Calculations on InF3 [#167] with r2SCAN shifted to the HSE06 gap yield an ordinary index no at 589 nm (E ⊥ c) of 1.47 and a real part of the refractive index for E ∥ c at 589 nm of 1.48. In experiments on it, the refractive index is 1.449 (at 589 nm, in the basal plane) and the refractive index is 1.43 (at 589 nm, along c). With r2SCAN+U shifted to the HSE06 gap, we obtain for AcFeTcO6 [P312] an ordinary index no at 589 nm (E ⊥ c) of 2.17 and a real part of the refractive index for E ∥ c at 589 nm of 2.56. Calculations on Li2YBiTe4 [#10] with r2SCAN+rVV10 shifted to the HSE06 gap yield a refractive index along the a axis at 589 nm of 3.98, a refractive index along c* at a wavelength of 589 nm of 4.21 and a refractive index n along [010] at λ = 589 nm of 4.34. With r2SCAN+rVV10 shifted to the HSE06 gap, we obtain for RbLaZnS3 [#63] a refractive index along the a axis at 589 nm of 2.28, a refractive index n along [010] at λ = 589 nm of 2.14 and a real part of the refractive index for E ∥ c at 589 nm of 2.28. With r2SCAN+U shifted to the HSE06 gap, we obtain for FeP4O12 [#62] a refractive index along the a axis at 589 nm of 1.86, a refractive index n along [010] at λ = 589 nm of 1.62 and a real part of the refractive index for E ∥ c at 589 nm of 1.69. Calculations on Sr6BiFe(BO3)6 [R-3] with r2SCAN+U shifted to the HSE06 gap yield an ordinary index no at 589 nm (E ⊥ c) of 1.83 and a real part of the refractive index for E ∥ c at 589 nm of 1.87. Calculations on C16H17NO4 [#4] with r2SCAN+rVV10 shifted to the HSE06 gap yield a refractive index n along [010] at λ = 589 nm of 1.64, a refractive index at 589 nm nearly normal to the ab plane of 1.69 and a refractive index for 589 nm light polarised at an angle of 3° to the a-axis of 1.82. With r2SCAN+U shifted to the HSE06 gap, we obtain for LaFeO3 [#99] an ordinary index no at 589 nm (E ⊥ c) of 2.35 and a real part of the refractive index for E ∥ c at 589 nm of 2.34. Calculations on Cs2Pd3S4 [Fmmm] with r2SCAN+rVV10 shifted to the HSE06 gap yield a refractive index along the a axis at 589 nm of 2.76, a refractive index n along [010] at λ = 589 nm of 2.77 and a real part of the refractive index for E ∥ c at 589 nm of 2.85. With r2SCAN+U+rVV10 shifted to the HSE06 gap, we obtain for TlSrMnBr5 [#15] a refractive index at 589 nm at 8° to the c axis of 1.84, a refractive index nearly perpendicular to (100) at a wavelength of 589 nm of 1.87 and a refractive index n along [010] at λ = 589 nm of 1.89. With r2SCAN+rVV10 shifted to the HSE06 gap, we obtain for C15H18N4O2 [#2] a refractive index at 589 nm at 22° to the c axis of 1.68, a refractive index at 589 nm in a direction 59° from the b axis of 1.81 and a refractive index at 589 nm in a direction 31° from the b axis of 1.82. With r2SCAN+rVV10 shifted to the HSE06 gap, we obtain for C16H13N3O4S2 [#2] a refractive index for 589 nm light polarised at an angle of 55° to the a-axis of 1.68, a refractive index at 589 nm in a direction 33° from the b axis of 1.91 and a refractive index at 589 nm at 11° to the c axis of 2.03. Calculations on CoO2 [C2/m] with r2SCAN+U+rVV10 shifted to the HSE06 gap yield a refractive index at 589 nm nearly normal to the ab plane of 2.57, a refractive index for 589 nm light polarised at an angle of 4° to the a-axis of 3.44 and a refractive index n along [010] at λ = 589 nm of 3.45. Calculations on Ag5BiTe4 [#59] with r2SCAN+rVV10 shifted to the HSE06 gap yield a refractive index along the a axis at 589 nm of 5.11, a refractive index n along [010] at λ = 589 nm of 4.96 and a real part of the refractive index for E ∥ c at 589 nm of 4.45. With r2SCAN+rVV10 shifted to the HSE06 gap, we obtain for C2H6N2O [#19] a refractive index along the a axis at 589 nm of 1.62, a refractive index n along [010] at λ = 589 nm of 1.68 and a real part of the refractive index for E ∥ c at 589 nm of 1.66. With r2SCAN shifted to the HSE06 gap, we obtain for InClF2 [#136] an ordinary index no at 589 nm (E ⊥ c) of 1.66 and a real part of the refractive index for E ∥ c at 589 nm of 1.72.